[r²SCAN] (10-1) Mg3ZnO4 surface [Cm, No. 8], terminated by Mg2O2 over MgZnO2, from the bulk band edges: CBM depth below vacuum = 2.42 eV
[HSE06] Pr2O2Te [I4/mmm], (001) surface, ending in half a plane of Te over Pr, from the bulk band edges (remark: 4f levels left out): CBM depth below vacuum = 4.02 eV